Calculated properties

orthorhombic MnCoAs (space group Pnma) was studied in DFT (r2SCAN), where its maximum atomic magnetic moment μ_max equals 3.69 μB, its μ0M equals 0.90 T, its magnitude of the spin polarisation P at the Fermi energy equals 7 % and its E(lowest non-FM order) − E(FM) equals 31 meV per magnetic atom.
Within r2SCAN+rVV10, trigonal MgMn2Rh2P4 (space group P-3m1) is found to have a maximum atomic magnetic moment μ_max of 2.91 μB, a μ0M of 0.00 T, a magnitude of the spin polarisation P at the Fermi energy of 0.00 % and an E(lowest non-FM order) − E(FM) of -181 meV per magnetic atom.
Within DFT (r2SCAN), tetragonal Mg2HfMoCo4 (space group P4/mmm) is found to have a maximum atomic magnetic moment μ_max of 1.34 μB, a μ0M of 0.00 T, a magnitude of the spin polarisation P at the Fermi energy of 0.00 % and an E(lowest non-FM order) − E(FM) of -76 meV per magnetic atom.
tetragonal FeNb15O11 (space group P4/mmm) was studied in DFT (r2SCAN), where its maximum atomic magnetic moment μ_max equals 2.18 μB, its μ0M equals 0.00 T, its magnitude of the spin polarisation P at the Fermi energy equals 0.00 % and its E(lowest non-FM order) − E(FM) equals -28.6 meV per magnetic atom.
BiCuNi2O6 (space group P21/c) was studied in r2SCAN+U+rVV10, where its maximum atomic magnetic moment μ_max equals 1.59 μB, its μ0M equals 0.11 T and its E(lowest non-FM order) − E(FM) equals -33 meV per magnetic atom.
Within DFT (r2SCAN), tetragonal Nb3Mn5Al2 (space group I4/m) is found to have a maximum atomic magnetic moment μ_max of 3.18 μB, a μ0M of 0.86 T, a magnitude of the spin polarisation P at the Fermi energy of 2 % and an E(lowest non-FM order) − E(FM) of 100 meV per magnetic atom.
tetragonal Mn11Pb2As6 (space group P4mm) was studied in DFT (r2SCAN) (remark: the magnetic order is undecided), where its maximum atomic magnetic moment μ_max equals 4.02 μB, its μ0M equals 0.13 T, its magnitude of the spin polarisation P at the Fermi energy equals 18 % and its E(lowest non-FM order) − E(FM) equals -146 meV per magnetic atom.
monoclinic Ba3Cu2O5 (space group Cm) was studied in DFT (r2SCAN), where its maximum atomic magnetic moment μ_max equals 0.58 μB, its μ0M equals 0.00 T and its E(lowest non-FM order) − E(FM) equals -3 meV per magnetic atom.
Within DFT (r2SCAN), Ni2CoS6 (space group P-3) is found to have a maximum atomic magnetic moment μ_max of 1.36 μB, a μ0M of 0.00 T, a magnitude of the spin polarisation P at the Fermi energy of 0.00 % and an E(lowest non-FM order) − E(FM) of -25 meV per magnetic atom.
Within DFT (r2SCAN), orthorhombic MoNi4P (space group Pmma) (remark: the magnetic order is undecided) is found to have a maximum atomic magnetic moment μ_max of 0.82 μB, a μ0M of 0.15 T, a magnitude of the spin polarisation P at the Fermi energy of 18 % and an E(lowest non-FM order) − E(FM) of 1 meV per magnetic atom.
Within r2SCAN+U+rVV10, MnGeTeO6 (space group P21/c) is found to have a maximum atomic magnetic moment μ_max of 4.08 μB, a μ0M of 0.00 T, a magnitude of the spin polarisation P at the Fermi energy of 0.00 % and an E(lowest non-FM order) − E(FM) of -15 meV per magnetic atom.
Within DFT (r2SCAN), rhombohedral HfNbWFe3 (space group R3m) is found to have a maximum atomic magnetic moment μ_max of 2.44 μB, a μ0M of 0.00 T, a magnitude of the spin polarisation P at the Fermi energy of 0.00 % and an E(lowest non-FM order) − E(FM) of -97 meV per magnetic atom.